* ZnBe3Se4 [P-43m, no. 215], Li_Zn defect: r²SCAN with HSE06 band edges (remark: further charges may be stable) ZPL position for electron capture by a center of charge 0 3.35 eV, structural relaxation energy after a defect of charge 0 captures an electron 0.44 eV, average phonon energy ⟨ħω⟩ for electron trapping at a defect of charge 0 49 meV, S (Huang–Rhys, lower bound) for e⁻ capture at q = 0 9.0, configuration-coordinate crossing-point barrier for electron capture by the 0 charge state 4.79 eV, luminescence band maximum for radiative capture of an electron by the defect with charge 0 2.91 eV
* MgCdSe2 [P3m1], V on Mg's site: r²SCAN+rVV10 with HSE06 band edges ZPL energy for hole capture by the 0 charge state 1.47 eV, reorganisation energy λ for hole capture by a centre of charge 0 0.45 eV, average phonon energy ⟨ħω⟩ for hole trapping at a defect of charge 0 24 meV, lower bound on the HR factor for hole capture at charge 0 19.0, classical barrier for nonradiative hole capture in charge state 0 0.57 eV, PL peak position for radiative hole capture by the 0 charge state 1.01 eV